Calculated properties

- gaseous PtS, name: platinum monosulfide: ωB97X-D3(BJ) r(Pt-S) 2.042 Å